Task: estimate the HSE06 on r²SCAN geometries result for an O atom (bonded to 2 In and 2 Zn at 1.95 to 2.47 Å) in a-In-Zn-O (cation ratio In:Zn = 1:1) (sample 5, generated by quenching, no defect introduced) (remark: such values missed their lab check; a learned potential made the glass).
Answer: quadrupole coupling C_Q of ¹⁷O 4.82 MHz

Task: estimate the HISS result for O on C's site near the interface of SiO2 on the polar faces of 4H-SiC (6.2 Å into the 4H-SiC from interface 2, the C face, (000-1), of 4H-SiC against SiO2, at a site bonded to 4 Si, Fermi level at the VBM of 4H-SiC, against O2 molecules and graphite) (remark: one site in one model; not checked against measurements).
Answer: formation energy (charge +2) -4.77 eV, formation energy (charge +1) -2.38 eV and formation energy (charge 0) 0.40 eV

Task: estimate the r²SCAN+rVV10 result for a single H2 molecule on suspended 1H-MoSe2 monolayer with one upper-face Se vacancy (V_Se) (physisorbed at its equilibrium site on the upper side) (remark: the molecule can also react with the sheet).
Answer: height of its centre of mass above the sheet's mid-plane 3.84 Å, lateral distance of its centre of mass from the defect's centre 0.02 Å, acute angle between the molecule's axis and the sheet's normal 4 degrees, Bader charge of the molecule -0.01 e, shortest distance from the molecule's H to the sheet's Mo 3.88 Å and shortest distance from the molecule's H to the sheet's Se 3.60 Å

Q: What does r²SCAN on HSE06 geometries give for Hf on Al's site next to interstitial N in wurtzite AlN (P63mc) (charge +1, spin 1/2, about C1 symmetry, nucleus: N with 1 N at 1.34 Å, 1 Al at 1.80 Å and 1 Hf at 2.05 Å, part of the defect and with the most spin)?
A: The quadrupole coupling eQVzz/h of ¹⁴N is -4.21 MHz and the net spin on the atom (in its Voronoi cell) is 0.547 electrons.

Q: What does r²SCAN+rVV10 give for a Ti atom (bonded to 4 Br, and to O of the surface) of intact adsorbed TiBr4 on silylated SiO2 (α-cristobalite, (101) face) with 2.4 –OSi(CH₃)₃ and 2.4 residual OH per nm² (adsorbed at an areal density of 0.61/nm²) (remark: one of several forms of this termination)?
A: The shortest bond length Ti-Br is 2.32 Å, the longest bond length Ti-Br is 2.40 Å, the bond length Ti-O (to the surface) is 2.27 Å and the height above the adsorbate-free surface's top heavy atom is -1.3 Å.

Q: What does r²SCAN+rVV10 give for C diffusion along the coincidence interface of Mo(110) with two sheets of graphene (16:22 surface unit cell match, twist angle 6.2°, graphene strain -0.1% and -2.6%) (remark: the same calculation in r2SCAN missed its lab check; an idealized interface; some host atoms leave their sites in the lowest form)?
A: The energy of the interstitial C above the most stable state of C there is 0.00 eV.

Q: What does rev-vdW-DF2 give for the elementary step RuCl4* + AlH3* → AlH3Cl* + RuCl3* on Al/Ru-terminated RuAl(110) (remark: this method puts whole depositions too far uphill)?
A: The reaction energy (each species adsorbed separately) is 0.65 eV.

Task: estimate the LAK on r²SCAN geometries result for a Zn atom (bonded to 4 O; 2.58 Å from the defect) at an O vacancy with two H 2.2 and 4.7 Å away (charge +2; as one H on metal and a hydroxyl; the missing O was bonded to 2 In, 1 Ga and 1 Zn; the metals nearest to the vacant site are Zn at 2.0 Å, Ga at 2.1 Å, In at 2.5 Å, In at 2.9 Å and Ga at 3.2 Å) in In-Ga-Zn oxide (amorphous, 1:2:1 metal atomic ratio) (remark: such values missed their lab check; a learned potential made the glass).
Answer: quadrupole coupling C_Q of ⁶⁷Zn -22.3 MHz

Task: estimate the RPBE on rescaled r²SCAN geometries result for the V_N–Br complex in MoN (Pnma) (Br coordinated by 6 Mo and 8 N, vacancy formation energy included, Br referenced to Br2 gas and removed N to elemental N) (remark: not checked against measurements; the defect's cell may have distorted, which slightly raises its energy).
Answer: solution energy (without zero-point energy) 5.88 eV and solution energy (with zero-point energy from r2SCAN) 5.93 eV

Task: estimate the RPBE on rescaled r²SCAN geometries result for migration of the S interstitial in TiAl3 (I4/mmm) (remark: not checked against measurements).
Answer: migration barrier for diffusion within the (001) plane (without zero-point energy) 0.64 eV and migration barrier for diffusion within the (001) plane (with zero-point energy from r2SCAN) 0.60 eV

Task: estimate the r²SCAN result for an H atom (neighbours Ga at 1.62 Å (which has 4 O), In at 2.19 Å (5 O); nearest O at 2.51 and 2.52 Å) at an O vacancy holding one H (charge -1; as H on metal; the missing O was bonded to 2 In and 1 Ga; nearest metals Ga at 1.9 Å, In at 2.3 Å, In at 2.3 Å, In at 3.3 Å and In at 3.5 Å) in In-Ga-Zn oxide (amorphous, 3:2:1 metal atomic ratio) (remark: such values missed their lab check, which had only other elements; a learned potential made the glass; it may ionize in a larger cell; metals trap two of the electrons, and in HSE06 such forms are almost never as stable as charge +1).
Answer: quadrupole coupling C_Q of ²H 0.054 MHz and field-gradient asymmetry η 0.57

Task: estimate the r²SCAN+rVV10 result for the reaction O-H* + O-Al(NMe2)2* → (O)2Al(NMe2)* + HNMe2 (later ligand exchange; following O-H* + Al(NMe2)3 → O-Al(NMe2)2* + HNMe2; the grafted Al is bonded to one O and one OH of the surface) on hydroxylated α-Al2O3(0001), with 15.3 bridging OH per nm² (1.37 nm² cell) (remark: charges from the smooth valence density).
Answer: Bader charge of the reacting O atom at the transition state -1.58 e, Bader charge of the reacting H atom at the transition state 0.55 e, Bader charge of the reacting Al atom at the transition state 2.46 e and Bader charge of the reacting N atom at the transition state -1.41 e

Task: estimate the r²SCAN+rVV10 on rev-vdW-DF2 geometries result for an ordered monolayer of the phosphonic acid C2H7O3P (R-PO(OH)2 → RPO3H* + H*, R = ethyl, H* on a surface anion) on clean GaN(10-10) surface (remark: not checked against measurements; a small difference, which magnifies errors; at one density or more, protons moved, so the layer isn't quite the equation's product).
Answer: reaction energy per added molecule (on going from 2.43 to 3.04 per nm², negative if favourable) -6.3 eV and reaction energy per added molecule (on going from 3.04 to 4.06 per nm², negative if favourable) -1.8 eV

Q: What does PBEsol give for the band of the antisymmetric C-H stretch of CH3 bonded to Si (6 modes per cell) at the reacting site after the step O-H* + SiMe3(NMe2) → O-SiMe3* + HNMe2 on Si0.5Ge0.5(100) with every dimer's Si capped by OH and its Ge by H, the OH groups on alternate sides of the row (1.2 nm² per periodic cell) (remark: one random arrangement of the alloy; the product may have lower forms)?
A: The mean length of the stretching bonds is 1.104 Å.

Q: What does LDA give for Hf0.5Zr0.5O2:La (Pca2₁, 12.5% cation-site substitution, 3.12% of O sites vacant for charge balance) ((001) film, 0% biaxial strain, Hf14Zr14La4O62 SQS cell, homogeneous polarization switching via Pbcm with O crossing the cation planes) (remark: not checked against measurements; includes an atom's hop to another site)?
A: The switching barrier is 180.0 meV per formula unit, the energy of the reversed state relative to the start, with the dopants left in place is 55.9 meV per formula unit and the spontaneous polarization (half the charge switched along c) is 76.2 μC/cm².

Task: estimate the RPBE result for a Si₂Ge≡Ge• centre near the SiO2/relaxed Si0.75Ge0.25(001) interface (0.9 Å into the Si0.75Ge0.25 from interface 1, total charge 0, reaction: Ge• + HCl → Ge-Cl + H) (remark: one path at one site in one model; the released atom ends up bonded, not free; an end point may not be fully relaxed; the path dips below its start; not checked against measurements).
Answer: energy of the initial state relative to the neutral dangling bond alone and HCl in the gas 1.56 eV

Task: estimate the B3LYP-D4/C-PCM with 12 explicit outer waters result for the aqueous species La(C3H2O4)2(H2O)7⁻ (tricapped trigonal prismatic, singlet, ligand bound by 2 carboxyl O; ligand, in any protonation state: malonate).
Answer: mean bond length from La to the ligand's carboxyl O 2.636 Å, mean bond length from La to water 2.680 Å, number of hydrogen bonds donated to the outer waters 6 and number of hydrogen bonds accepted from the outer waters 12

Task: estimate the HSE06 result for Se on O's site in monoclinic ZrO2 (P21/c) (charge +3, spin 1/2, on the O site with 3 Zr at a mean 2.09 Å, about C1 symmetry, nucleus: O with 1 Se at 1.90 Å and 3 Zr at 2.23 to 2.26 Å, 1.9 Å from the atom with the most spin) (remark: this charge is never the stable one).
Answer: isotropic ¹⁷O hyperfine coupling a -21.7 MHz, axial ¹⁷O hyperfine coupling b (A∥ = a + 2b) -15.7 MHz, quadrupole coupling eQVzz/h of ¹⁷O -6.30 MHz, field-gradient asymmetry η 0.20, net spin on the atom (in its Voronoi cell) 0.086 electrons and net s spin on the atom (in its PAW sphere) 0.003 electrons

Task: estimate the harmonic transition-state theory on rev-vdW-DF2 result for the reaction SiH2I2* → SiH2I* + I* on Si-terminated CoSi2(111) precovered with 9.0 Cl per nm² (1.12 nm² cell) (remark: this method missed its lab check on clean surfaces' barriers; the surface itself rearranges; the layer rearranges into a higher form than its reference, and a lower one may exist; may include a further rebuilding of the surface; only an estimate, as no saddle converged).
Answer: log10 of the backward rate constant in s⁻¹ (300 °C, per site at unit coverages) 5.0

Q: What does ωB97X-D3(BJ) give for the gas-phase silylation Ir(Me-amd)(CO)2 + Si2H6 → Ir(SiH3)(CO)2 + SiH3N(C(CH3)(NCH3))(CH3) (Me-amd: N,N'-dimethylacetamidinate)?
A: The reaction entropy at 298 K and 1 bar is 20.8 J/(mol K) and the zero-point contribution to the reaction enthalpy is 3.9 kJ/mol.

Task: estimate the r²SCAN on HSE06 geometries result for a Ca-for-Y substitution complexed with a Ca-for-Y substitution in C-type Y2O3 (charge -1, spin 1/2, on the Y site with 6 O at a mean 2.28 Å and the Y site with 6 O at a mean 2.28 Å, about C1 symmetry, nucleus: Ca with 6 O at 2.24 to 2.63 Å, part of the defect, 2.63 Å from the atom with the most spin) (remark: this charge is never the stable one).
Answer: quadrupole coupling eQVzz/h of ⁴³Ca -2.08 MHz and net spin on the atom (in its Voronoi cell) 0.000 electrons

Q: What does LDA give for Hf0.5Zr0.5O2:Ba (Pca2₁, 3.12% cation-site substitution, 1.56% of O sites vacant for charge balance) ((001) film, 0% biaxial strain, Zr16Hf15BaO63 SQS cell, homogeneous polarization switching via Pbcm with O crossing the cation planes) (remark: the same calculation in r2SCAN+rVV10 missed its lab check; real films switch at far lower fields)?
A: The intrinsic coercive field from the path's steepest slope (forward) is 18.5 MV/cm and the intrinsic coercive field from the path's steepest slope (backward) is 17.5 MV/cm.

Q: What does HSE06 give for interstitial H near the Al2O3/InAs(001) interface, the InAs being In-terminated (0.9 Å into the amorphous Al2O3 from interface 2, the lower cation-terminated (001) face of InAs against Al2O3, bonded to 1 O at charge +1, bonded to 1 Al at charge -1, Fermi level at the VBM of InAs, against H2 molecules) (remark: one site in one model; not converged with the cell's size; its depth differs with its charge; not checked against measurements)?
A: The formation energy (charge -1) is 1.74 eV.

Q: What does HISS give for the In vacancy complexed with a Si-for-Ga substitution in InGaZnO4 (P2/m) (ordered cations, on the In site with 6 O neighbours (mean 2.19 Å), spin 1 μB at q = +1 and 2 μB at q = 0, metastable configuration at q = +1 and 0) (remark: the same atoms are lower as another defect; may be a broken-symmetry spin state; one charge is never the lowest (negative U); from an extrapolated curve; such barriers missed their lab check, and real ones can be far lower)?
A: The classical capture barrier from the configuration-coordinate curves (electron capture at charge +1) is 1.03 eV, the Marcus capture barrier (electron capture at charge +1) is 1.50 eV, the classical capture barrier from the configuration-coordinate curves (hole capture at charge 0) is 0.10 eV and the Marcus capture barrier (hole capture at charge 0) is 0.12 eV.

Q: What does rev-vdW-DF2 give for an ordered monolayer of the amine C12H27N (R-NH2 → RNH2*, R = dodecyl) on clean palladium (111) surface (remark: not checked against measurements; r2SCAN+rVV10's magnetism here may be an artefact; a small difference, which magnifies errors)?
A: The reaction energy per added molecule (on going from 3.81 to 4.36 per nm², negative if favourable) is -0.9 eV and the reaction energy per added molecule (on going from 4.36 to 5.09 per nm², negative if favourable) is -1.0 eV.

Q: What does PBEsol give for layered hexagonal (held flat) Al0.75Sc0.25N with O on 6.25% of the anion sites and compensating vacancies on 2.08% of the cation sites (clamped to the wurtzite phase's (0001) plane at -3% biaxial strain, one quasi-random Al35Sc12N45O3 cell) (remark: not checked against measurements)?
A: The lattice constant a is 3.131 Å and the lattice constant c is 4.623 Å.

Q: What does r²SCAN give for an O atom (neighbours In at 2.05 Å (which has 3 O), In at 2.10 Å (6 O), In at 2.19 Å (6 O); 3.58 Å from the defect) at an O vacancy with one H 2.7 Å away (charge 0; as H on metal; the missing O was bonded to 2 In and 2 Zn; the metals nearest to the vacant site are In at 2.0 Å, Zn at 2.0 Å, In at 2.2 Å, Zn at 2.7 Å and Ga at 3.6 Å) in In-Ga-Zn oxide (amorphous, 5:1:6 metal atomic ratio) (remark: a learned potential made the glass; this form is never the stable one in HSE06)?
A: The net s spin on the atom (in its PAW sphere) is 0.004 electrons and the net p spin on the atom (in its PAW sphere) is 0.067 electrons.

Q: What does RPBE on rescaled r²SCAN geometries give for the C-H pair (interstitial C and interstitial H) in Rh (Fm-3m) (108-site supercell) (remark: not checked against measurements)?
A: The binding energy (of the most stable configuration found, positive if they attract) is -0.011 eV.

Q: What does RPBE//r²SCAN+rVV10 give for the etch step Cl2(g) → Cl (on 1 Hf and 1 O) + Cl (on 2 Hf), with the surface's Hf-O formed, and Hf-O parted (Cl2 breaking its Cl-Cl bond) on bare monoclinic HfO2(001) (1.06 nm² cell) (remark: not checked against measurements; a barrierless path may exist; a higher saddle may lie on the way; the saddle covers only a later part of the step; the saddle may be that of another motion; the surface is metastable, as it has a lower form)?
A: The activation barrier (from the start of the path) is -0.02 eV, the transition-state energy (relative to the separated reactants) is -0.39 eV and the overall barrier (largest rise from any state to a later one) is 0.00 eV.

Q: What does r²SCAN give for polar orthorhombic (Pca21) HfO2 with Gd on 6.25% of the cation sites and compensating vacancies on 1.56% of the O sites ((111) film at +2% biaxial strain, one quasi-random Hf30Gd2O63 cell, uniform polarization reversal with the polar and spacer layers swapping roles) (remark: the same calculation in r2SCAN+rVV10 missed its lab check; another path to the same state is lower; real films switch at far lower fields)?
A: The intrinsic coercive field from the path's steepest slope (forward) is 11.2 MV/cm and the intrinsic coercive field from the path's steepest slope (backward) is 9.9 MV/cm.

Task: estimate the rev-vdW-DF2 result for a 4-atom Pt cluster on β-Si3N4(10-10) with 4.5 NH2 and 4.5 NH per nm² (unreacted with the surface) (remark: the same calculation in r2SCAN+rVV10 missed its lab check; rests on an intact structure that is metastable against reacting with the surface; the flat form isn't level).
Answer: energy of the heaped or upright form less the flat-lying form -0.01 eV

Q: What does r²SCAN give for a Rh-for-Y substitution in YAl3N4 (Cm) (chemically ordered alloy)?
A: The distance from the Rh atom to its nearest neighbour, N (charge -1) is 2.11 Å, the displacement of the Rh atom from the lattice site (charge -1) is 0.18 Å, the distance from the Rh atom to its nearest neighbour, N (charge -3) is 2.08 Å and the displacement of the Rh atom from the lattice site (charge -3) is 0.66 Å.